| crystal | case | functional | remark | net Mo GPC at 100 °C [atoms/nm²] | net Si GPC at 100 °C [atoms/nm²] | net Mo GPC at 200 °C [atoms/nm²] | net Si GPC at 200 °C [atoms/nm²] | net Mo GPC at 300 °C [atoms/nm²] | net Si GPC at 300 °C [atoms/nm²] |
|---|---|---|---|---|---|---|---|---|---|
| thermal ALD process for MoSi2 with a MoOCl4 dose, then a Si3H8 dose, on Mo/Si-terminated tetragonal MoSi2(110) | doses: 10 Pa for 2 s then 100 Pa for 10 s, with 5 s purges | a mean-field microkinetic model on optB88-vdW//rev-vdW-DF2 (worse than guessing on published processes) | this model missed its lab check; some by-products' volatility is assumed; no growth of MoSi2, with solid SiO2 favoured; that may be false, as this functional puts deposition too far uphill | 0.00 | 0.00 | 0.00 | 0.00 | 0.00 | 0.00 |